An O atom (bonded to 1 In and 2 Ga; to 1 In and 3 Ga without the defect; 2.21 Å from the defect) at an O vacancy holding one H (charge +1; as H on metal; the missing O was bonded to 2 In and 1 Ga; nearest metals In at 2.0 Å, In at 2.4 Å, Ga at 2.4 Å, Ga at 3.2 Å and Zn at 3.5 Å) in amorphous In-Ga-Zn oxide (In:Ga:Zn = 3:1:2) was studied in r²SCAN (remark: not checked against measurements; a learned potential made the glass; without the cell's charged background, about 0.2 eV higher per unit of positive charge; with the core hole its sign may differ), where its O 1s binding energy shift without final-state effects, relative to the O average in the defect-free film equals -0.06 eV and its O 1s BE shift (initial state only, same atom, defective minus pristine) equals 0.27 eV.